{"formula": "ordered In0.5Al0.5S", "sg": "C2/c, #15", "case": "electrons", "xc": "r2SCAN+SOC", "remark": "The undoped crystal's own electrons and holes change the coefficient by 10 μV/K or more up to 10¹⁸ per cm³ at 900 K, and the second set's often at heavier doping and lower temperature too. Those values hang on the gap, and on giving electrons and holes the same relaxation time. r2SCAN usually makes a gap too narrow. HSE06 gives these bands a gap of 0.92 eV", "thermoelectric power at 600 K and a carrier density of 1e+18 cm⁻³ [μV K⁻¹]": -421, "thermoelectric power at 600 K and a carrier density of 1e+19 cm⁻³ [μV K⁻¹]": -233, "thermoelectric power at 600 K and a carrier density of 1e+20 cm⁻³ [μV K⁻¹]": -88}
{"formula": "ScAgBaS3", "sg": "P2_1/m, #11", "case": "electrons", "xc": "HSE06+SOC", "thermoelectric power at 600 K and a carrier density of 1e+18 cm⁻³ [μV K⁻¹]": -538, "thermoelectric power at 600 K and a carrier density of 1e+19 cm⁻³ [μV K⁻¹]": -341, "thermoelectric power at 600 K and a carrier density of 1e+20 cm⁻³ [μV K⁻¹]": -157, "thermoelectric power at 600 K and a carrier density of 1e+21 cm⁻³ [μV K⁻¹]": -39}